Calculated properties

Formula	Case	Functional	Remark	Result
amorphous Al2O3 with 7.2 OH/nm²	reaction [CHO2]* + MoCl5 → Cl* + [CHO2]MoCl4* at a full inhibitor layer of HCOOH (bound by HCOOH + OH* → CHO2* + H2O; 4.5 per nm²), less one molecule per cell,, 1.11 nm² supercell, gas pressure 10 Pa	transition-state theory on optB88-vdW//r2SCAN+rVV10	not checked against measurements; one patch of a glass that a learned potential made; other bonds change too; the product can fall back, so it assumes a further step that takes 1 s; the slab has a lower form; with estimated vibrations	lg(r_net / s⁻¹) per site, competing pathways excluded, T = 250 °C -12.3; lg(r_net / s⁻¹) per site, competing pathways excluded, T = 400 °C -11.3; lg(r_net / s⁻¹) per site, competing pathways excluded, T = 550 °C -11.7
bare Ru(0001)	reaction HfI4 → HfI3* + I* at a full inhibitor layer of ethanol (bound by EtOH → C2H5O* + ½ H2; 5.7 per nm²), less one molecule per cell,, 1.57 nm² cell, gas at 10 Pa	transition-state theory on rev-vdW-DF2//r2SCAN+rVV10	not checked against measurements; from a constrained structure, not a true saddle; the inhibitors move aside, over an unknown barrier; the rate leaves out the wait in a deeper state, so may be far too fast; the top may be a constrained point on the way into the layer; with estimated vibrations	lg(r_net / s⁻¹) per site, competing pathways excluded, T = 150 °C 1.0; lg(r_net / s⁻¹) per site, competing pathways excluded, T = 250 °C 0.4; lg(r_net / s⁻¹) per site, competing pathways excluded, T = 350 °C 0.0
W(110) (clean surface)	reaction Hf(NMe2)4 → C8H23HfN4* + H* (by C-H scission; Hf(NMe2)4 = tetrakis(dimethylamido)hafnium) at a full inhibitor layer of 1,3-diisopropylimidazol-2-ylidene (bound by IiPr → C9H15N2* + ½ H2; 1.3 per nm²), 1.48 nm² supercell, gas pressure 10 Pa	transition-state theory on optB88-vdW//r2SCAN+rVV10	not checked against measurements; assumes that the H is carried off; with estimated vibrations	lg(r_net / s⁻¹) per site, competing pathways excluded, T = 150 °C 0.7; lg(r_net / s⁻¹) per site, competing pathways excluded, T = 250 °C -0.7; lg(r_net / s⁻¹) per site, competing pathways excluded, T = 350 °C -1.6
amorphous Si3N4 with 4.3 NH2 and 4.3 NH per nm²	reaction NH2* + FC6H4NH2 → C6H5FN* + NH3, 1.16 nm² cell, gas at 10 Pa	transition-state theory on HSE06-D3(BJ)//r2SCAN+rVV10	r2SCAN+rVV10 missed its lab check on sticking probabilities; its edge-sharing tetrahedra may be unusually reactive; one patch of a glass that a learned potential made; the adsorbed and transition states count from slightly different forms of the surface; the slab has a lower form; with estimated vibrations	lg(r_net / s⁻¹) per site, competing pathways excluded, T = 150 °C -11.7; lg(r_net / s⁻¹) per site, competing pathways excluded, T = 250 °C -9.8; lg(r_net / s⁻¹) per site, competing pathways excluded, T = 350 °C -8.4; lg(r_net / s⁻¹) per site, competing pathways excluded, T = 450 °C -7.5
Cu(111) (clean surface)	reaction [C2H5O]* + Hf(NEtMe)4 → NEtMe* + [C2H5O]Hf(NEtMe)3 (Hf(NEtMe)4 = tetrakis(ethylmethylamido)hafnium) at a full inhibitor layer of ethanol (bound by EtOH → C2H5O* + ½ H2; 4.7 per nm²), 1.48 nm² supercell, gas pressure 10 Pa	transition-state theory on rev-vdW-DF2//r2SCAN+rVV10	not checked against measurements; a surface atom is drawn up, over an unknown barrier; from a constrained structure, not a true saddle; with estimated vibrations	lg(r_net / s⁻¹) per site, competing pathways excluded, T = 150 °C -9.5; lg(r_net / s⁻¹) per site, competing pathways excluded, T = 250 °C -8.5; lg(r_net / s⁻¹) per site, competing pathways excluded, T = 350 °C -7.8
amorphous SiO2 with 4.1 OH per nm²	reaction O-H* + Ru(tmm)(CO)3 → O-Ru(CO)3(tmm·H)* (Ru(tmm)(CO)3 = tricarbonyl(trimethylenemethane)ruthenium) at a full inhibitor layer of 1,2,4-triazole (bound by triazole + OH* → C2H2N3* + H2O; 3.4 per nm²), 1.45 nm² cell, gas at 10 Pa	transition-state theory on HSE06-D3(BJ)//r2SCAN+rVV10	not checked against measurements; an unconfirmed saddle; one patch of a glass that a learned potential made; the product can fall back, so it assumes a further step that takes 1 s; the slab has a lower form; with estimated vibrations	lg(r_net / s⁻¹) per site, competing pathways excluded, T = 150 °C -37.0; lg(r_net / s⁻¹) per site, competing pathways excluded, T = 250 °C -32.7; lg(r_net / s⁻¹) per site, competing pathways excluded, T = 350 °C -29.7
amorphous Ta2O5 with 4.7 OH per nm²	reaction [C6H5N]H* + HfCl4 → [C6H5N]HfCl3* + HCl at a full inhibitor layer of aniline (bound by aniline + OH* → C6H6N* + H2O; 3.9 per nm²), 1.27 nm² cell, gas at 10 Pa	transition-state theory on rev-vdW-DF2//r2SCAN+rVV10	not checked against measurements; one patch of a glass that a learned potential made; the slab has a lower form; with estimated vibrations	lg(r_net / s⁻¹) per site, competing pathways excluded, T = 150 °C -18.5; lg(r_net / s⁻¹) per site, competing pathways excluded, T = 250 °C -15.1; lg(r_net / s⁻¹) per site, competing pathways excluded, T = 350 °C -12.7
bare C54-TiSi2(001)	reaction [C6H6N]* + Ru(tmm)(CO)3 → [C6H6N]Ru(tmm)(CO)2* + CO (Ru(tmm)(CO)3 = tricarbonyl(trimethylenemethane)ruthenium) at a full inhibitor layer of aniline (bound by aniline → C6H6N* + H*; 4.5 per nm²), 1.57 nm² cell, gas at 10 Pa	transition-state theory on optB88-vdW//r2SCAN+rVV10	not checked against measurements; from a constrained structure, not a true saddle; the final products' energy is unknown; the slab has a lower form; with estimated vibrations	lg(r_net / s⁻¹) per site, competing pathways excluded, T = 150 °C -72.9; lg(r_net / s⁻¹) per site, competing pathways excluded, T = 250 °C -59.4; lg(r_net / s⁻¹) per site, competing pathways excluded, T = 350 °C -50.2